Relaxed structures from a DFT study of interstitial Zn near the interface of amorphous SiO2 on amorphous InGaZnO4 (model 2)

They can include metastable forms and reference structures, such as a clean host or a free molecule. Learned potentials proposed many of the starting structures, and made any amorphous part.

A periodic cell (Ga20In20O150Si35Zn21), relaxed in r2SCAN:
246
Lattice="11 0 0 0 11 0 0 0 26.7144" pbc="T T T"
In 0.014 9.039 0.02
O 7.016 1.468 0.131
In 8.444 5.817 0.081
O 3.558 9.032 0.133
Zn 9.048 1.167 0.21
O 7.283 3.97 0.513
Zn 10.758 3.525 0.593
O 6.74 6.927 0.719
O 6.821 9.501 0.873
Zn 5.927 0.193 0.957
O 9.768 10.547 0.953
Ga 2.582 10.507 1.065
Zn 2.689 7.541 1.197
O 9.754 7.801 1.24
Zn 2.39 2.556 1.689
O 4.004 6.233 1.65
O 4.257 0.05 1.761
O 9.581 2.406 1.769
O 1.46 9.179 1.765
O 1.064 4.072 1.978
O 1.649 0.848 2.107
O 9.126 5.333 2.065
In 8.522 9.238 2.231
Zn 10.745 6.568 2.312
Zn 10.607 0.736 2.396
In 7.941 3.454 2.558
In 5.754 6.691 2.567
O 1.532 6.833 2.882
O 3.555 3.303 2.963
In 2.888 5.242 3.14
O 6.656 2.012 3.336
O 7.513 7.663 3.429
Ga 4.618 10.252 3.425
O 8.988 10.833 3.503
O 6.806 5.094 3.609
Ga 1.667 8.586 3.575
O 3.574 8.752 3.659
O 6.419 10.202 3.729
In 0.12 3.634 3.782
Ga 8.543 6.011 3.8
Zn 4.871 2.393 3.992
Zn 2.005 0.828 4.147
O 0.271 1.667 4.267
Ga 7.413 0.683 4.405
O 9.193 4.099 4.375
O 4.484 6.267 4.396
O 10.114 6.773 4.387
O 3.917 0.613 4.455
O 0.95 10.017 4.556
O 1.623 4.694 5.035
Zn 10.152 0.129 5.065
Zn 6.927 8.694 5.092
Ga 5.82 5.179 5.288
Ga 3.763 7.717 5.419
O 1.834 7.78 5.492
O 8.703 1.365 5.616
O 4.689 3.679 5.556
O 5.06 9.025 5.932
Ga 2.91 3.744 6.064
In 0.286 6.314 6.072
O 6.683 6.773 6.118
O 8.3 9.588 6.133
O 6.23 0.996 6.225
O 2.565 1.91 6.208
In 9.03 3.299 6.372
O 7.091 4.271 6.416
Ga 1.191 9.44 6.36
In 4.365 0.081 6.486
O 0.182 0.106 6.808
O 3.974 6.714 7.039
Ga 1.034 1.74 7.151
O 9.562 5.381 7.151
O 2.722 9.908 7.239
Zn 7.919 0.43 7.25
Zn 6.173 2.73 7.258
O 10.924 3.147 7.298
Ga 7.749 5.852 7.341
O 10.926 8.417 7.447
Zn 5.585 7.782 7.472
Ga 9.058 8.839 7.596
O 2.842 4.124 7.861
O 8.077 2.31 8.122
O 1.069 6.118 8.177
Ga 2.969 5.957 8.355
O 8.193 7.466 8.431
O 4.389 0.66 8.573
Zn 10.926 4.567 8.65
O 8.861 10.354 8.677
Zn 10.886 10.951 8.685
Zn 3.356 2.475 8.777
O 1.514 1.375 8.962
O 5.42 3.095 9.009
O 5.434 8.793 9.03
O 7.17 5.299 9.072
Ga 0.621 7.787 9.221
In 3.545 9.728 9.162
O 2.512 7.798 9.606
Ga 8.595 2.657 9.83
O 4.133 5.782 9.831
Ga 8.702 6.166 9.847
Ga 5.641 4.685 9.913
O 10.009 1.442 10.108
O 0.3 9.623 10.062
O 9.473 4.348 10.169
O 10.319 7.052 10.291
In 5.29 1.373 10.397
Ga 0.752 2.016 10.524
In 6.752 8.731 10.581
Zn 9.431 10.615 10.573
O 3.558 2.551 10.761
O 1.042 3.817 10.845
O 7.378 2.039 11.134
O 3.365 10.545 11.059
Ga 3.608 7.083 11.16
O 7.853 6.982 11.282
O 5.929 10.604 11.373
Ga 2.765 3.898 11.642
In 1.479 10.066 11.746
O 5.857 4.667 11.758
O 8.445 9.581 11.768
Zn 10.561 4.622 11.931
O 5.248 7.831 11.93
O 0.855 1.081 12.092
O 2.959 5.661 12.264
In 9.605 7.833 12.353
O 2.644 8.241 12.358
Zn 6.974 3.332 12.614
In 7.342 0.289 12.703
In 4.282 9.684 12.807
O 10.764 6.223 12.922
In 6.655 6.285 12.864
Zn 1.445 6.971 13.218
O 0.226 9.071 13.305
O 2.645 3.35 13.41
O 6.097 1.936 13.591
O 10.344 3.43 13.647
O 8.07 4.665 13.556
O 2.378 10.501 13.83
O 8.918 0.694 13.87
In 0.972 2.079 13.889
O 8.126 7.465 13.928
O 5.625 10.544 14.194
In 3.45 5.026 14.285
O 5.249 6.19 14.468
Si 1.074 9.837 14.499
Si 9.181 4.068 14.61
Si 5.554 1.051 14.841
O 0.116 0.054 15.033
O 2.155 6.449 15.126
Si 9.473 10.962 15.168
O 4.07 1.481 15.301
O 8.925 9.463 15.33
Si 8.126 8.076 15.421
O 8.333 3.005 15.499
O 3.985 8.229 15.621
O 1.601 2.523 15.748
Si 5.26 7.231 15.746
O 1.38 8.866 15.746
O 9.831 5.044 15.757
O 6.555 8.156 15.846
O 6.542 1.197 16.126
Si 2.484 7.739 16.068
Si 3.114 2.423 16.184
O 3.879 3.965 16.191
O 9.121 0.726 16.54
Si 7.967 1.848 16.554
O 8.825 7.245 16.597
O 5.057 6.228 17.003
Si 9.396 5.833 17.108
Si 4.643 4.737 17.462
O 3.13 1.956 17.712
O 2.521 7.524 17.653
O 5.924 3.898 17.883
O 8.254 5.046 17.936
O 7.969 2.407 18.066
O 10.572 6.161 18.171
O 0.721 0.789 18.421
Si 7.402 3.83 18.553
O 3.623 4.811 18.684
Si 1.979 1.782 18.821
Si 2.556 7.925 19.22
O 1.361 3.205 19.269
O 9.843 9.777 19.256
O 2.98 9.461 19.48
Si 10.831 0.049 19.573
Si 10.841 6.553 19.73
O 1.109 7.546 19.806
O 2.85 1.095 20.004
O 3.627 7.04 20.025
O 7.368 3.887 20.156
Si 3.779 5.449 20.175
O 9.909 1.138 20.363
O 9.656 7.426 20.429
O 0.105 5.16 20.533
Si 2.534 10.609 20.548
Si 9.263 8.991 20.601
O 0.936 10.496 20.635
Si 1.234 4 20.675
O 5.242 5.248 20.752
O 7.671 9.059 20.953
O 2.632 4.739 21.055
Si 6.485 4.461 21.388
Si 9.376 0.592 21.803
O 0.959 2.856 21.78
O 9.797 9.977 21.834
O 7.753 0.55 21.89
O 3.17 10.493 21.998
O 5.872 3.237 22.239
Si 7.22 10.023 22.212
O 7.332 5.487 22.267
O 5.629 9.888 22.299
O 10.028 1.507 22.958
Si 4.392 10.621 23.023
Si 0.453 2.259 23.184
O 8.822 7.423 23.34
O 4.879 1.11 23.397
O 9.632 5.005 23.385
Si 8.273 5.898 23.515
Si 5.321 2.638 23.613
O 7.827 9.741 23.697
O 1.397 1.219 24.009
O 3.972 3.386 24.169
O 0.475 3.483 24.22
O 0.965 6.007 24.243
Si 8.881 8.688 24.355
O 3.895 9.92 24.378
Si 10.793 4.906 24.48
O 6.484 2.841 24.735
O 3.246 7.345 24.774
O 10.322 9.198 24.794
O 7.582 5.657 24.923
Si 2.076 6.38 25.36
O 5.611 8.325 25.419
Si 4.027 8.652 25.356
Si 1.239 1.268 25.639
Si 3.489 3.538 25.703
O 8.187 8.205 25.767
O 2.766 4.968 25.899
O 10.263 4.926 26.031
O 10.823 1.834 26.184
O 2.418 2.362 26.228
O 1.573 10.804 26.228
Si 6.402 2.933 26.358
Si 6.763 8.268 26.521
O 1.321 7.163 26.554
O 4.793 3.203 26.653

A periodic cell (Ga20In20O150Si35Zn21, charge +1, net moment 1 μB), relaxed in r2SCAN:
246
Lattice="11 0 0 0 11 0 0 0 26.7144" pbc="T T T"
In 10.974 8.977 0
O 6.941 1.414 0.142
In 8.406 5.75 0.067
O 3.528 9.034 0.142
Zn 8.97 1.139 0.153
O 7.261 3.908 0.526
Zn 10.695 3.481 0.623
O 6.74 6.89 0.715
Zn 5.826 0.13 0.935
O 6.735 9.447 0.901
O 9.66 10.482 0.861
Ga 2.527 10.483 1.082
Zn 2.688 7.52 1.2
O 9.751 7.767 1.265
Zn 2.322 2.544 1.673
O 3.999 6.217 1.671
O 4.17 0.062 1.815
O 9.55 2.326 1.797
O 1.413 9.168 1.787
O 0.991 4.04 2.019
O 9.106 5.288 2.056
O 1.481 0.855 2.159
In 8.484 9.201 2.202
Zn 10.491 0.603 2.292
Zn 10.76 6.483 2.266
In 7.932 3.418 2.573
In 5.762 6.678 2.558
O 1.535 6.798 2.881
O 3.494 3.27 2.953
In 2.901 5.225 3.18
O 6.613 2.026 3.389
O 7.513 7.658 3.43
Ga 4.581 10.267 3.489
O 8.998 10.831 3.464
O 6.816 5.089 3.609
Ga 1.619 8.538 3.578
O 3.524 8.77 3.695
Ga 8.553 5.993 3.782
O 6.39 10.214 3.781
In 0.152 3.583 3.852
Zn 4.808 2.39 4
Zn 1.916 0.698 4.075
O 9.202 4.019 4.368
O 4.497 6.286 4.395
O 10.142 6.698 4.374
O 3.814 0.614 4.507
Ga 7.367 0.71 4.455
O 0.845 9.967 4.555
O 0.495 1.788 4.805
O 1.654 4.683 5.088
Zn 6.937 8.701 5.098
Zn 9.956 10.803 5.192
Ga 5.827 5.185 5.274
Ga 3.761 7.732 5.415
O 4.675 3.698 5.544
O 1.818 7.77 5.508
O 8.703 1.293 5.662
O 5.008 9.082 5.978
O 8.473 9.521 6.026
In 0.268 6.266 6.103
O 6.705 6.786 6.093
O 6.201 1.001 6.239
Ga 2.934 3.765 6.169
In 9.024 3.28 6.386
O 7.087 4.276 6.394
Ga 1.137 9.377 6.35
In 4.285 0.157 6.553
O 2.707 1.929 6.568
Ga 0.863 1.741 6.71
O 0.144 0.019 6.923
O 3.973 6.748 7.026
O 9.561 5.355 7.114
Zn 6.148 2.76 7.237
O 10.914 3.147 7.315
Ga 7.767 5.839 7.33
Zn 7.855 0.475 7.352
Zn 5.613 7.75 7.436
O 2.581 9.934 7.421
O 10.901 8.38 7.459
Ga 9.064 8.851 7.609
O 2.865 4.241 7.923
O 8.057 2.337 8.13
O 1.061 6.124 8.191
Ga 2.99 6.05 8.396
O 8.227 7.425 8.386
O 4.46 0.544 8.63
Zn 1.162 10.808 8.627
Zn 0.048 4.499 8.707
Zn 3.28 2.511 8.777
O 8.382 10.172 8.761
O 1.541 1.587 9.04
O 5.379 3.096 8.963
O 7.204 5.258 9.064
O 5.534 8.63 9.055
Ga 0.652 7.772 9.208
In 3.753 9.611 9.246
O 2.554 7.772 9.572
Ga 8.567 2.749 9.834
O 4.198 5.829 9.831
Ga 8.725 6.188 9.838
Ga 5.65 4.676 9.899
O 0.444 9.668 9.996
O 9.92 1.554 10.221
O 9.504 4.412 10.16
Zn 9.661 10.651 10.171
O 10.323 7.144 10.277
In 5.288 1.406 10.407
In 7.028 8.915 10.396
Ga 0.652 2.059 10.558
O 3.638 2.63 10.78
O 1.033 3.865 10.845
O 7.319 2.163 11.108
O 3.451 10.55 11.075
Ga 3.709 7.066 11.2
O 7.89 7.092 11.225
O 6.05 10.639 11.291
O 8.672 9.729 11.596
Ga 2.75 3.903 11.658
O 5.895 4.745 11.738
In 1.552 10.111 11.782
O 5.309 7.894 11.903
Zn 10.565 4.676 11.954
O 0.905 1.11 12.103
O 2.993 5.665 12.268
In 9.641 7.933 12.32
O 2.689 8.248 12.315
In 7.505 0.383 12.545
Zn 6.931 3.408 12.665
In 6.681 6.393 12.806
In 4.369 9.655 12.807
O 10.776 6.298 12.892
Zn 1.476 7 13.203
O 0.281 9.095 13.287
O 2.618 3.379 13.422
O 6.146 1.905 13.528
O 8.091 4.74 13.53
O 10.345 3.468 13.629
O 8.969 0.724 13.85
O 2.434 10.484 13.829
In 0.954 2.101 13.908
O 8.146 7.572 13.87
O 5.673 10.523 14.156
In 3.473 5.036 14.292
O 5.273 6.21 14.425
Si 1.117 9.85 14.502
Si 9.176 4.108 14.593
Si 5.608 1.026 14.789
O 0.157 0.071 15.013
O 2.174 6.467 15.102
Si 9.51 10.993 15.154
O 4.13 1.49 15.261
O 8.951 9.504 15.344
O 8.299 3.04 15.444
Si 8.148 8.117 15.394
O 4.007 8.235 15.603
O 1.639 2.489 15.75
Si 5.283 7.235 15.72
O 1.401 8.875 15.745
O 9.844 5.042 15.758
O 6.577 8.159 15.82
O 6.591 1.177 16.077
Si 2.508 7.747 16.061
Si 3.159 2.398 16.166
O 3.9 3.957 16.169
O 9.182 0.797 16.506
Si 7.988 1.877 16.517
O 8.851 7.254 16.543
O 5.072 6.221 16.965
Si 9.395 5.847 17.098
Si 4.65 4.739 17.446
O 2.545 7.519 17.642
O 3.168 1.937 17.696
O 5.922 3.898 17.885
O 8.235 5.078 17.922
O 7.986 2.436 18.026
O 10.566 6.169 18.163
O 0.746 0.773 18.406
Si 7.406 3.843 18.541
O 3.615 4.824 18.654
Si 2.007 1.765 18.803
Si 2.568 7.917 19.213
O 9.856 9.768 19.243
O 1.382 3.183 19.257
O 2.986 9.453 19.474
Si 10.844 0.043 19.557
Si 10.848 6.545 19.724
O 1.121 7.531 19.794
O 2.871 1.081 19.994
O 3.639 7.034 20.021
O 7.376 3.87 20.148
Si 3.781 5.441 20.154
O 9.914 1.131 20.341
O 9.67 7.42 20.431
O 0.112 5.143 20.515
Si 2.54 10.599 20.541
Si 9.271 8.984 20.588
O 0.942 10.496 20.63
Si 1.244 3.985 20.658
O 5.245 5.221 20.72
O 7.676 9.049 20.94
O 2.64 4.728 21.038
Si 6.478 4.438 21.374
Si 9.374 0.586 21.779
O 0.972 2.851 21.78
O 9.797 9.973 21.823
O 7.751 0.542 21.872
O 3.165 10.477 21.998
O 5.854 3.23 22.244
Si 7.22 10.015 22.194
O 7.313 5.466 22.263
O 5.63 9.873 22.297
O 10.022 1.501 22.939
Si 4.389 10.602 23.017
Si 0.447 2.246 23.17
O 8.792 7.398 23.348
O 4.869 1.092 23.399
O 9.597 4.972 23.407
Si 8.242 5.875 23.514
Si 5.297 2.622 23.61
O 7.824 9.735 23.685
O 1.372 1.199 24.021
O 3.939 3.354 24.181
O 0.463 3.459 24.226
O 0.922 5.99 24.27
Si 8.859 8.671 24.346
O 3.89 9.909 24.381
Si 10.764 4.872 24.492
O 6.45 2.821 24.749
O 3.195 7.341 24.791
O 10.315 9.153 24.778
O 7.54 5.644 24.922
Si 2.042 6.358 25.374
O 5.569 8.277 25.43
Si 3.994 8.64 25.358
Si 1.188 1.258 25.642
Si 3.454 3.517 25.71
O 8.161 8.222 25.773
O 2.741 4.95 25.912
O 10.237 4.88 26.049
O 10.765 1.808 26.188
O 2.365 2.353 26.258
O 1.525 10.806 26.266
Si 6.354 2.891 26.368
Si 6.733 8.233 26.516
O 1.297 7.13 26.588
O 4.749 3.174 26.67

A periodic cell (Ga20In20O150Si35Zn21, charge +2), relaxed in r2SCAN:
246
Lattice="11 0 0 0 11 0 0 0 26.7144" pbc="T T T"
In 8.398 5.734 0.035
In 0.004 9.003 -0.002
Zn 8.982 1.169 0.144
O 6.959 1.423 0.16
O 3.567 9.049 0.151
O 7.281 3.91 0.534
Zn 10.725 3.5 0.623
O 6.756 6.885 0.718
O 9.678 10.514 0.845
Zn 5.842 0.113 0.899
O 6.764 9.444 0.889
Ga 2.56 10.497 1.081
Zn 2.721 7.541 1.201
O 9.807 7.823 1.303
Zn 2.361 2.578 1.679
O 4.036 6.246 1.69
O 4.198 0.089 1.807
O 9.584 2.354 1.806
O 1.459 9.185 1.797
O 1.02 4.076 2.021
O 9.138 5.33 2.043
O 1.517 0.884 2.158
Zn 10.821 6.483 2.2
In 8.512 9.235 2.186
Zn 10.536 0.629 2.252
In 7.984 3.462 2.583
In 5.802 6.702 2.568
O 1.564 6.809 2.889
O 3.499 3.299 2.998
In 2.948 5.267 3.206
O 6.655 2.094 3.413
O 7.546 7.696 3.425
O 9.043 10.862 3.445
Ga 4.623 10.302 3.475
O 6.878 5.132 3.623
Ga 1.66 8.55 3.586
O 3.569 8.806 3.718
O 6.437 10.268 3.741
Ga 8.611 6.048 3.765
In 0.223 3.605 3.859
Zn 4.846 2.43 4.014
Zn 1.967 0.702 4.064
Ga 7.433 0.747 4.412
O 9.282 4.059 4.371
O 4.541 6.32 4.412
O 10.174 6.745 4.407
O 3.871 0.649 4.506
O 0.908 9.985 4.548
O 0.619 1.85 4.83
O 1.695 4.726 5.12
Zn 6.973 8.731 5.082
Zn 10.012 10.81 5.148
Ga 5.883 5.222 5.284
Ga 3.808 7.778 5.438
O 1.857 7.78 5.501
O 8.772 1.342 5.61
O 4.727 3.747 5.563
O 5.136 9.079 5.944
O 8.502 9.545 6.007
In 0.309 6.324 6.117
O 6.731 6.807 6.12
Ga 2.991 3.824 6.192
O 6.272 1.027 6.253
In 9.088 3.312 6.379
O 7.151 4.295 6.391
Ga 1.238 9.429 6.371
In 4.384 0.144 6.53
O 2.809 1.983 6.605
Ga 0.983 1.755 6.737
O 0.211 0.042 6.792
O 9.609 5.381 7.149
O 4 6.791 7.052
O 2.783 9.882 7.234
Zn 7.958 0.523 7.283
Zn 6.197 2.795 7.253
Ga 7.81 5.873 7.319
O 10.952 3.115 7.357
O 10.965 8.405 7.445
Zn 5.646 7.802 7.476
Ga 9.116 8.864 7.578
O 2.888 4.25 7.962
O 8.1 2.369 8.122
O 1.073 6.143 8.208
Ga 2.995 6.074 8.395
O 8.235 7.495 8.392
O 4.455 0.607 8.619
O 8.882 10.396 8.606
Zn 0.008 0.055 8.678
Zn 3.227 2.395 8.7
Zn 0.076 4.505 8.72
O 1.473 1.357 8.977
O 5.428 3.123 8.988
O 7.188 5.33 9.037
O 5.466 8.774 9.051
Ga 0.614 7.808 9.225
In 3.585 9.721 9.174
O 2.51 7.817 9.598
Ga 8.597 2.701 9.839
O 4.213 5.893 9.833
Ga 8.709 6.189 9.831
Ga 5.652 4.715 9.883
O 0.288 9.647 10.036
O 9.973 1.472 10.153
O 9.474 4.381 10.17
O 10.304 7.095 10.292
In 5.298 1.441 10.378
Ga 0.746 2.009 10.519
Zn 9.427 10.628 10.498
In 6.728 8.756 10.627
O 3.542 2.56 10.7
O 1.021 3.834 10.785
O 7.352 2.082 11.11
O 3.364 10.497 11.076
Ga 3.626 7.085 11.199
O 7.829 7.003 11.253
O 5.928 10.656 11.328
Ga 2.747 3.883 11.608
O 5.874 4.68 11.725
O 8.436 9.603 11.7
In 1.463 10.075 11.725
Zn 10.541 4.612 11.938
O 5.243 7.874 11.972
O 0.861 1.088 12.089
O 2.962 5.636 12.241
In 9.589 7.848 12.338
O 2.617 8.216 12.357
Zn 6.96 3.346 12.627
In 7.319 0.308 12.678
O 10.746 6.231 12.894
In 6.659 6.28 12.86
In 4.227 9.668 12.861
Zn 1.438 6.929 13.219
O 0.181 9.102 13.233
O 2.61 3.332 13.365
O 6.052 1.94 13.548
O 8.08 4.678 13.521
O 10.337 3.433 13.626
O 8.908 0.678 13.818
O 2.35 10.475 13.812
In 0.947 2.064 13.896
O 8.113 7.481 13.888
O 5.608 10.552 14.155
In 3.429 4.977 14.283
O 5.225 6.154 14.425
Si 1.031 9.818 14.463
Si 9.174 4.073 14.598
Si 5.524 1.059 14.815
O 0.093 0.045 15
O 2.137 6.405 15.1
Si 9.446 10.957 15.136
O 4.037 1.469 15.274
O 8.898 9.459 15.294
O 8.305 3 15.448
Si 8.099 8.072 15.397
O 3.947 8.209 15.534
O 1.587 2.531 15.732
O 9.816 5.04 15.747
Si 5.224 7.212 15.699
O 1.323 8.804 15.671
O 6.518 8.141 15.78
Si 2.456 7.714 16.031
O 6.522 1.203 16.083
Si 3.094 2.404 16.187
O 3.864 3.943 16.173
O 9.098 0.732 16.495
Si 7.945 1.855 16.525
O 8.787 7.231 16.564
O 5.009 6.223 16.958
Si 9.375 5.832 17.103
Si 4.624 4.731 17.446
O 2.512 7.544 17.614
O 3.109 1.933 17.706
O 5.916 3.903 17.845
O 8.239 5.041 17.931
O 7.954 2.407 18.032
O 10.551 6.175 18.155
O 0.706 0.781 18.428
Si 7.383 3.823 18.54
O 3.61 4.797 18.668
Si 1.966 1.768 18.834
Si 2.55 7.925 19.194
O 1.356 3.194 19.275
O 9.825 9.778 19.262
O 2.969 9.459 19.462
Si 10.819 0.043 19.584
Si 10.83 6.552 19.72
O 1.107 7.533 19.778
O 2.842 1.083 20.012
O 3.63 7.036 19.979
O 7.331 3.851 20.141
Si 3.767 5.448 20.158
O 9.905 1.134 20.381
O 9.654 7.424 20.431
O 0.087 5.154 20.517
Si 2.525 10.592 20.547
Si 9.254 8.986 20.607
O 0.928 10.482 20.639
Si 1.223 4.002 20.673
O 5.227 5.237 20.741
O 2.617 4.753 21.044
O 7.664 9.051 20.969
Si 6.465 4.445 21.376
Si 9.373 0.583 21.819
O 0.958 2.871 21.798
O 9.79 9.967 21.847
O 7.751 0.542 21.924
O 3.161 10.462 21.998
O 7.339 5.468 22.234
Si 7.218 10.012 22.229
O 5.851 3.247 22.263
O 5.627 9.879 22.326
O 10.033 1.495 22.976
Si 4.379 10.61 23.023
Si 0.454 2.254 23.19
O 8.817 7.389 23.348
O 4.843 1.106 23.397
O 9.613 4.966 23.412
Si 8.255 5.868 23.496
Si 5.294 2.628 23.621
O 7.823 9.714 23.718
O 1.393 1.213 24.036
O 3.946 3.372 24.201
O 0.479 3.465 24.251
O 0.936 6 24.287
Si 8.881 8.657 24.351
O 3.89 9.918 24.394
Si 10.779 4.881 24.497
O 6.448 2.808 24.764
O 3.211 7.346 24.814
O 10.331 9.154 24.783
O 7.532 5.628 24.895
Si 2.054 6.365 25.393
O 5.594 8.283 25.425
Si 4.017 8.648 25.361
Si 1.209 1.271 25.653
Si 3.469 3.532 25.729
O 8.196 8.178 25.783
O 2.75 4.961 25.943
O 10.247 4.898 26.056
O 10.788 1.822 26.207
O 2.385 2.362 26.281
O 1.541 10.814 26.276
Si 6.363 2.895 26.381
Si 6.758 8.224 26.509
O 1.312 7.137 26.612
O 4.763 3.19 26.695

A periodic cell (Ga20In20O150Si35Zn21, charge +2), relaxed in r2SCAN:
246
Lattice="11 0 0 0 11 0 0 0 26.7144" pbc="T T T"
In 8.398 5.734 0.044
In 10.988 8.999 0.01
Zn 8.985 1.163 0.155
O 6.958 1.42 0.172
O 3.55 9.053 0.156
O 7.276 3.905 0.538
Zn 10.721 3.506 0.623
O 6.751 6.885 0.721
Zn 5.834 0.117 0.918
O 6.749 9.442 0.913
O 9.666 10.511 0.871
Ga 2.548 10.498 1.089
Zn 2.705 7.539 1.202
O 9.786 7.819 1.312
Zn 2.352 2.558 1.665
O 4.009 6.229 1.68
O 4.189 0.08 1.827
O 9.599 2.364 1.842
O 1.436 9.189 1.802
O 1.02 4.068 2.027
O 9.12 5.316 2.052
O 1.501 0.878 2.177
In 8.496 9.229 2.212
Zn 10.514 0.616 2.286
Zn 10.784 6.496 2.251
In 7.952 3.439 2.582
In 5.777 6.684 2.557
O 1.548 6.814 2.895
O 3.491 3.276 2.983
In 2.902 5.236 3.177
O 6.634 2.058 3.416
O 7.519 7.679 3.434
Ga 4.597 10.286 3.497
O 9.013 10.857 3.476
O 6.839 5.11 3.615
Ga 1.633 8.554 3.583
O 3.538 8.79 3.713
In 0.152 3.562 3.824
Ga 8.573 6.025 3.773
O 6.405 10.236 3.795
Zn 4.826 2.409 4.011
Zn 1.935 0.719 4.087
O 9.228 4.039 4.375
O 4.509 6.301 4.394
O 10.154 6.723 4.383
O 3.83 0.628 4.522
Ga 7.39 0.73 4.462
O 0.867 9.983 4.565
O 0.511 1.804 4.826
O 1.647 4.688 5.088
Zn 6.952 8.721 5.103
Zn 9.978 10.835 5.197
Ga 5.838 5.204 5.274
Ga 3.774 7.746 5.416
O 1.827 7.777 5.519
O 4.68 3.723 5.552
O 8.719 1.319 5.673
O 5.017 9.1 5.989
O 8.488 9.541 6.026
In 0.275 6.268 6.101
O 6.713 6.807 6.091
Ga 2.937 3.785 6.168
O 6.215 1.018 6.25
In 9.045 3.308 6.394
O 7.099 4.294 6.388
Ga 1.149 9.387 6.354
In 4.303 0.17 6.561
O 2.722 1.948 6.575
Ga 0.878 1.762 6.737
O 0.158 0.036 6.924
O 3.987 6.757 7.02
O 9.568 5.378 7.093
Zn 6.168 2.781 7.237
O 10.932 3.174 7.33
Ga 7.781 5.86 7.319
Zn 7.877 0.498 7.358
Zn 5.625 7.761 7.438
O 2.59 9.949 7.427
O 10.911 8.402 7.462
Ga 9.071 8.87 7.611
O 2.857 4.259 7.925
O 8.069 2.362 8.13
O 1.067 6.137 8.182
Ga 2.998 6.071 8.391
O 8.237 7.44 8.38
O 4.469 0.552 8.634
Zn 1.159 10.81 8.631
Zn 3.29 2.522 8.768
Zn 0.126 4.486 8.757
O 8.395 10.191 8.757
O 1.546 1.592 9.023
O 5.381 3.113 8.955
O 7.215 5.272 9.049
O 5.541 8.642 9.053
Ga 0.656 7.783 9.202
In 3.763 9.62 9.249
O 2.556 7.787 9.556
Ga 8.578 2.761 9.836
O 4.21 5.849 9.82
Ga 8.736 6.195 9.829
Ga 5.663 4.693 9.889
O 0.443 9.68 9.996
O 9.932 1.561 10.209
O 9.513 4.422 10.158
Zn 9.65 10.663 10.187
O 10.328 7.155 10.267
In 5.304 1.427 10.403
In 7.017 8.91 10.415
Ga 0.665 2.057 10.551
O 3.637 2.626 10.767
O 1.04 3.874 10.803
O 7.324 2.17 11.099
O 3.447 10.542 11.074
Ga 3.723 7.065 11.206
O 7.894 7.091 11.217
O 6.048 10.654 11.271
Ga 2.755 3.904 11.648
O 8.662 9.725 11.594
O 5.908 4.748 11.723
In 1.552 10.11 11.781
O 5.32 7.908 11.897
Zn 10.563 4.669 11.953
O 0.917 1.114 12.093
O 3.006 5.66 12.259
In 9.642 7.931 12.32
O 2.692 8.24 12.306
In 7.48 0.374 12.562
Zn 6.943 3.412 12.663
In 6.691 6.388 12.807
In 4.353 9.649 12.824
O 10.787 6.299 12.871
Zn 1.484 6.992 13.208
O 0.281 9.098 13.269
O 2.602 3.38 13.404
O 6.128 1.92 13.512
O 8.105 4.744 13.512
O 10.352 3.471 13.618
O 8.975 0.725 13.825
O 2.435 10.475 13.821
In 0.95 2.097 13.91
O 8.152 7.57 13.859
O 5.684 10.539 14.13
In 3.468 5.021 14.298
O 5.268 6.204 14.405
Si 1.113 9.846 14.495
Si 9.184 4.114 14.587
Si 5.601 1.04 14.781
O 0.156 0.073 14.993
O 2.174 6.461 15.093
Si 9.507 10.996 15.138
O 4.12 1.485 15.255
O 8.949 9.506 15.319
O 8.302 3.042 15.425
Si 8.148 8.117 15.386
O 4.003 8.234 15.569
O 1.639 2.494 15.744
O 9.846 5.05 15.749
Si 5.279 7.232 15.701
O 1.393 8.863 15.729
O 6.572 8.159 15.792
O 6.592 1.188 16.059
Si 2.509 7.745 16.053
Si 3.156 2.394 16.172
O 3.9 3.951 16.166
O 9.181 0.801 16.486
Si 7.989 1.885 16.506
O 8.848 7.257 16.534
O 5.063 6.22 16.944
Si 9.398 5.853 17.095
Si 4.652 4.74 17.442
O 2.558 7.531 17.631
O 3.165 1.931 17.698
O 5.929 3.902 17.87
O 8.239 5.08 17.914
O 7.991 2.44 18.014
O 10.567 6.18 18.159
O 0.745 0.776 18.418
Si 7.41 3.846 18.535
O 3.623 4.825 18.652
Si 2.01 1.764 18.815
Si 2.578 7.922 19.207
O 1.39 3.186 19.265
O 9.854 9.776 19.258
O 2.993 9.458 19.47
Si 10.848 0.046 19.572
Si 10.854 6.552 19.722
O 1.13 7.533 19.782
O 2.876 1.082 20.004
O 3.651 7.039 20.009
O 7.377 3.867 20.141
Si 3.789 5.447 20.153
O 9.924 1.136 20.362
O 9.68 7.425 20.439
O 0.116 5.149 20.512
Si 2.546 10.597 20.545
Si 9.277 8.988 20.602
O 0.949 10.493 20.638
Si 1.25 3.994 20.661
O 5.251 5.223 20.721
O 2.646 4.74 21.038
O 7.685 9.05 20.963
Si 6.49 4.446 21.369
Si 9.386 0.588 21.799
O 0.98 2.868 21.793
O 9.806 9.974 21.841
O 7.763 0.544 21.903
O 3.172 10.468 22.003
O 7.338 5.48 22.242
Si 7.231 10.016 22.216
O 5.876 3.248 22.262
O 5.641 9.879 22.321
O 10.037 1.505 22.959
Si 4.393 10.611 23.022
Si 0.459 2.257 23.18
O 4.86 1.108 23.393
O 9.609 4.97 23.415
O 8.819 7.396 23.363
Si 8.255 5.876 23.504
Si 5.307 2.63 23.615
O 7.831 9.728 23.71
O 1.386 1.212 24.038
O 3.956 3.371 24.197
O 0.478 3.465 24.246
O 0.933 6.002 24.285
Si 8.876 8.67 24.358
O 3.901 9.928 24.398
Si 10.778 4.88 24.495
O 6.456 2.806 24.766
O 3.205 7.356 24.815
O 10.326 9.167 24.797
O 7.533 5.636 24.905
Si 2.051 6.37 25.389
O 5.585 8.288 25.442
Si 4.01 8.656 25.366
Si 1.2 1.274 25.653
Si 3.469 3.533 25.721
O 8.186 8.201 25.791
O 2.751 4.963 25.933
O 10.246 4.896 26.056
O 10.778 1.826 26.213
O 2.378 2.367 26.277
O 1.531 10.822 26.286
Si 6.361 2.89 26.381
Si 6.751 8.23 26.522
O 1.305 7.14 26.608
O 4.76 3.184 26.691
